amorphous Al₂O₃ surface bearing 7.2 OH groups per nm², reaction OctPO3H2 → C8H18O3P* + H* (by O-H scission; OctPO3H2 = octylphosphonic acid), 2.22 nm² cell, gas at 10 Pa by transition-state theory on HSE06-D3(BJ)//r²SCAN+rVV10 (remark: r2SCAN+rVV10 missed its lab check on sticking probabilities; includes a surface proton's move; one patch of a glass that a learned potential made; other bonds change too; the slab has a lower form) -> Arrhenius parameter Ea for the rate constant from the adsorbed state at 250 °C 0.68 eV, log10[k(250 °C)/s⁻¹] for the adsorbed precursor state reacting 6.4, log10 of the one-way (forward) rate per site in s⁻¹ at 250 °C, with no reverse reaction 4.2
clean (110) facet of Mo, reaction Mo(CO)6 → Mo(CO)5* + CO* at a full inhibitor layer of methanethiol (bound by MeSH → CH3S* + ½ H2; 7.8 per nm²), 1.54 nm² cell, gas at 10 Pa by transition-state theory on rev-vdW-DF2//r²SCAN+rVV10 (remark: not checked against measurements; from a constrained structure, not a true saddle; with estimated vibrations) -> Arrhenius parameter Ea for the rate constant from the adsorbed state at 250 °C 1.05 eV, log10[k(250 °C)/s⁻¹] for the adsorbed precursor state reacting -1.2, log kb (base 10, backward reaction, s⁻¹) at 250 °C 9.8, log10 of the one-way (forward) rate per site in s⁻¹ at 250 °C, with no reverse reaction -10.9
clean (0001) facet of Ru, reaction Ru(cymene)(chd) → C16H21Ru* + H* (by C-H scission; Ru(cymene)(chd) = (1,3-cyclohexadiene)(p-cymene)ruthenium) at a full inhibitor layer of acetic acid (bound by AcOH → C2H3O2* + ½ H2; 7.6 per nm²), less one molecule per cell,, 1.57 nm² cell, gas at 10 Pa by transition-state theory on r²SCAN+rVV10 (remark: not checked against measurements; with estimated vibrations) -> Arrhenius parameter Ea for the rate constant from the adsorbed state at 250 °C 1.23 eV, log10 of the prefactor of the reaction from the adsorbed state in s⁻¹ at 250 °C 12.3, log10[k(250 °C)/s⁻¹] for the adsorbed precursor state reacting 0.4, log kb (base 10, backward reaction, s⁻¹) at 250 °C 8.9, log10 of the reactive sticking probability at 250 °C -14.1
amorphous SiO₂ surface bearing 4.1 OH groups per nm², reaction O-H* + Si(nPr)(OMe)3 → O-Si(nPr)(OMe)2* + MeOH (Si(nPr)(OMe)3 = trimethoxy(propyl)silane), 1.45 nm² cell, gas at 10 Pa by transition-state theory on r²SCAN+rVV10 (remark: this method missed its lab check on sticking probabilities; one patch of a glass that a learned potential made; the slab has a lower form) -> Arrhenius parameter Ea for the rate constant from the adsorbed state at 250 °C 1.30 eV, log10 of the prefactor of the reaction from the adsorbed state in s⁻¹ at 250 °C 12.0, log10[k(250 °C)/s⁻¹] for the adsorbed precursor state reacting -0.6, log kb (base 10, backward reaction, s⁻¹) at 250 °C 0.4, log10 of the reactive sticking probability at 250 °C -8.4
pristine TiN(100), reaction BuCN → C5H8N* + H* (by C-H scission, on the surface's metal atoms; BuCN = pentanenitrile), 1.16 nm² cell, gas at 10 Pa by transition-state theory on optB88-vdW//r²SCAN+rVV10 (remark: r2SCAN+rVV10 missed its lab check on sticking probabilities) -> Arrhenius parameter Ea for the rate constant from the adsorbed state at 250 °C 1.27 eV, log10[k(250 °C)/s⁻¹] for the adsorbed precursor state reacting 0.4, log kb (base 10, backward reaction, s⁻¹) at 250 °C 2.0, log10 of the reactive sticking probability at 250 °C -7.9
clean (110) facet of W, reaction Ru(PhEt)(Et-chd) → C16H21Ru* + H* (by C-H scission; Ru(PhEt)(Et-chd) = (1-ethyl-1,4-cyclohexadiene)(ethylbenzene)ruthenium), 1.13 nm² cell, gas at 10 Pa by transition-state theory on optB88-vdW//r²SCAN+rVV10 (remark: r2SCAN+rVV10 missed its lab check on sticking probabilities; crowded by its periodic images; the adsorbed molecule has a nearly broken bond) -> Arrhenius parameter Ea for the rate constant from the adsorbed state at 250 °C 0.18 eV, log10[k(250 °C)/s⁻¹] for the adsorbed precursor state reacting 12.2
amorphous TiO₂ surface bearing 4.1 OH groups per nm², reaction [C6H6N]* + MoO2Cl2 → Cl* + [C6H6N]MoO2Cl at a full inhibitor layer of aniline (bound by aniline + OH* → C6H6N* + H2O; 2.7 per nm²), less one molecule per cell,, 1.46 nm² cell, gas at 10 Pa by transition-state theory on r²SCAN+rVV10 (remark: not checked against measurements; a higher saddle may lie on the way; an unconfirmed saddle; one patch of a glass that a learned potential made; with estimated vibrations) -> Arrhenius parameter Ea for the rate constant from the adsorbed state at 400 °C 0.69 eV, log10 of the prefactor of the reaction from the adsorbed state in s⁻¹ at 400 °C 13.2, log10[k(400 °C)/s⁻¹] for the adsorbed precursor state reacting 8.1, log kb (base 10, backward reaction, s⁻¹) at 400 °C 9.3, log10 of the reactive sticking probability at 400 °C -0.1
Cu₂O(100) with 5.6 bridging OH per 100 Å² (model for the native oxide on copper), reaction Ru(chd)(CO)3 → Ru(chd)(CO)2* + CO (Ru(chd)(CO)3 = tricarbonyl(1,3-cyclohexadiene)ruthenium), 1.43 nm² cell, gas at 10 Pa by transition-state theory on HSE06-D3(BJ)//r²SCAN+rVV10 (remark: r2SCAN+rVV10 missed its lab check on sticking probabilities) -> Arrhenius parameter Ea for the rate constant from the adsorbed state at 250 °C 1.50 eV, log10[k(250 °C)/s⁻¹] for the adsorbed precursor state reacting -2.4, log kb (base 10, backward reaction, s⁻¹) at 250 °C 8.4, log10 of the reactive sticking probability at 250 °C -12.7
bare Co(0001), reaction C6H17N2Si* + H2 → SiMe2(NMe2)2 + H* at a full inhibitor layer of bis(dimethylamino)dimethylsilane (bound by SiMe2(NMe2)2 → SiC6H17N2* + ½ H2; 0.7 per nm²), 1.47 nm² cell, gas at 10 Pa by transition-state theory on rev-vdW-DF2//r²SCAN+rVV10 (remark: r2SCAN+rVV10 missed its lab check on layers' densities and losses; a higher saddle may lie on the way; includes a rearrangement of the surface) -> Arrhenius parameter Ea for the rate constant from the adsorbed state at 250 °C 0.38 eV, log10[k(250 °C)/s⁻¹] for the adsorbed precursor state reacting 11.8
a-Si₃N₄ with 4.3 NH₂/nm² and 4.3 NH/nm², reaction N-H* + SiMe3Cl → N-SiMe3* + HCl (SiMe3Cl = chlorotrimethylsilane), 1.16 nm² cell, gas at 10 Pa by transition-state theory on optB88-vdW//r²SCAN+rVV10 (remark: r2SCAN+rVV10 missed its lab check on sticking probabilities; its edge-sharing tetrahedra may be unusually reactive; one patch of a glass that a learned potential made; the slab has a lower form) -> Arrhenius parameter Ea for the rate constant from the adsorbed state at 250 °C 0.93 eV, log10[k(250 °C)/s⁻¹] for the adsorbed precursor state reacting 1.5, log10 of the reactive sticking probability at 250 °C -9.3
bare Cu(111), reaction SiPh(OMe)3 → C9H13O3Si* + H* (by C-H scission; SiPh(OMe)3 = trimethoxy(phenyl)silane), 1.48 nm² cell, gas at 10 Pa by transition-state theory on rev-vdW-DF2//r²SCAN+rVV10 (remark: this method missed its lab check on sticking probabilities) -> Arrhenius parameter Ea for the rate constant from the adsorbed state at 250 °C 1.28 eV, log10[k(250 °C)/s⁻¹] for the adsorbed precursor state reacting 0.7, log kb (base 10, backward reaction, s⁻¹) at 250 °C 6.7, log10 of the reactive sticking probability at 250 °C -10.8
m-ZrO₂(1̄11) hydroxylated with 4.5 bridging OH nm⁻², reaction Ru(PhEt)(Et-chd) → Ru(PhEt)* + Et-chd (Ru(PhEt)(Et-chd) = (1-ethyl-1,4-cyclohexadiene)(ethylbenzene)ruthenium), 1.33 nm² cell, gas at 10 Pa by transition-state theory on HSE06-D3(BJ)//r²SCAN+rVV10 (remark: r2SCAN+rVV10 missed its lab check on sticking probabilities; a lower path may exist; a structure isn't fully relaxed; with estimated vibrations) -> Arrhenius parameter Ea for the rate constant from the adsorbed state at 250 °C 2.00 eV, log10[k(250 °C)/s⁻¹] for the adsorbed precursor state reacting -6.5, log kb (base 10, backward reaction, s⁻¹) at 250 °C -0.5, log10 of the reactive sticking probability at 250 °C -12.7
amorphous HfO₂ surface bearing 6.7 OH groups per nm², reaction O-H* + Hf(NEtMe)4 → O-Hf(NEtMe)3* + HNEtMe (Hf(NEtMe)4 = tetrakis(ethylmethylamido)hafnium) at a full inhibitor layer of aniline (bound by aniline + OH* → C6H6N* + H2O; 4.2 per nm²), 1.19 nm² cell, gas at 10 Pa by transition-state theory on optB88-vdW//r²SCAN+rVV10 (remark: not checked against measurements; a surface atom is drawn up, over an unknown barrier; an unconfirmed saddle; crowded by its periodic images; one patch of a glass that a learned potential made; with estimated vibrations) -> Arrhenius parameter Ea for the rate constant from the adsorbed state at 250 °C 2.03 eV, log10[k(250 °C)/s⁻¹] for the adsorbed precursor state reacting -10.2
amorphous Ta2O5 with 4.7 OH per nm², reaction O-H* + hexyne → O-(hexyne·H)* (hexyne = 3-hexyne), 1.27 nm² cell, gas at 10 Pa by transition-state theory on HSE06-D3(BJ)//r²SCAN+rVV10 (remark: r2SCAN+rVV10 missed its lab check on sticking probabilities; a lower path may exist; one patch of a glass that a learned potential made; the saddle may be that of another motion; the slab has a lower form) -> Arrhenius parameter Ea for the rate constant from the adsorbed state at 250 °C 1.60 eV, log10[k(250 °C)/s⁻¹] for the adsorbed precursor state reacting -3.9, log kb (base 10, backward reaction, s⁻¹) at 250 °C -9.2, log10 of the reactive sticking probability at 250 °C -11.2